- Hf2ScSrN4 [C2/m], (201) slab: r2SCAN work function 2.84 eV
- Co5Zr3Si [P-3m1]: r2SCAN density 7.94 g/cm³, energy above competing phases 56 meV/atom, cohesive energy 5.42 eV/atom, states at Fermi level 0.56 per eV per atom
- InTe3 [Cmcm]: r2SCAN+rVV10 volume 30.7 Å³/atom
- Ni2MgBaLi3K3Cs2As4S4 [P-1]: r2SCAN formation energy -1.11 eV/atom
- GaGeH3CO3 [R-3]: an optimally tuned hybrid with spin-orbit coupling calculated band gap 6.95 eV
- Ti5Tl2O11 [P21/m], (100) slab: r2SCAN+U ionization potential 6.22 eV
- NdMo6As2S6 [R-3], (11-20) surface: RPBE adsorption energy of CO by RPBE -1.15 eV
- Y13BaK12SbS25 [P1]: HSE06 calculated band gap 2.11 eV
- TiNb2Co2NiSi3 [Pnma]: r2SCAN, at 300 K with vibrations volume at 300 K with vibrations by r2SCAN 13.22 Å³ per atom
- Ca3SbBO3 [P63/mmc]: r2SCAN magnetic moment 0.00 μB/atom
- Os3MnTi2 [P-3m1]: r2SCAN magnetic moment 0.55 μB/atom
- CoFe5Zr2Hf [P-3m1]: r2SCAN mean energy of a set of vacancies 2.51 eV
- WSi2O6 [C2/c]: r2SCAN+U bulk modulus 107 GPa
- zvyagintsevite (PbPd3): PBEsol density 13.29 g/cm³, energy above competing phases -70 meV/atom, states at Fermi level 0.20 per eV per atom [observed: density 13.32 g/cm³ (synthetic)]
- C49O [R3m], (01-12) slab: r2SCAN (remark: may be polar) surface energy 3.67 J/m2
- Hf2PaO2N3 [Cmcm], (010) slab: r2SCAN surface energy 1.06 J/m2